rhombohedral Sc$_{4}$Rh$_{2}$PtSn (#166)
functional: r²SCAN
permittivity at 633 nm (ε1): -2.2
permittivity at 633 nm (ε2): 7.1

RuPdAl2 (Fm-3m)
functional: r²SCAN
permittivity at 633 nm (ε1): -2.2
permittivity at 633 nm (ε2): 15

tetragonal Mg$_{8}$Ag (#139)
functional: r²SCAN
permittivity at 633 nm (ε1): -32
permittivity at 633 nm (ε2): 11

MgInGa2 (Cmcm)
functional: r²SCAN
permittivity at 633 nm (ε1): -21
permittivity at 633 nm (ε2): 41

tetragonal La$_{4}$NiB$_{14}$ (#128)
functional: r²SCAN
permittivity at 633 nm (ε1): 2.0
permittivity at 633 nm (ε2): 10

tetragonal YRuRh$_{2}$C (#123)
functional: r²SCAN
permittivity at 633 nm (ε1): 8.0
permittivity at 633 nm (ε2): 26

monoclinic Ag$_{8}$InGa$_{2}$ (#12)
functional: r²SCAN
permittivity at 633 nm (ε1): -18
permittivity at 633 nm (ε2): 14

orthorhombic Cu$_{3}$Ag$_{3}$Zn$_{2}$ (#38)
functional: r²SCAN
permittivity at 633 nm (ε1): -20
permittivity at 633 nm (ε2): 5.8

Pd6In2Sb (P-62m)
functional: r²SCAN
permittivity at 633 nm (ε1): -3.4
permittivity at 633 nm (ε2): 19

orthorhombic CaAuZn$_{2}$ (#63)
functional: r²SCAN
permittivity at 633 nm (ε1): -16
permittivity at 633 nm (ε2): 14

Cu8Se3S3 (R-3m)
functional: r²SCAN
permittivity at 633 nm (ε1): 1.5
permittivity at 633 nm (ε2): 1.1

tetragonal Mg$_{4}$Pd$_{15}$Sb (#123)
functional: r²SCAN
permittivity at 633 nm (ε1): -6.1
permittivity at 633 nm (ε2): 21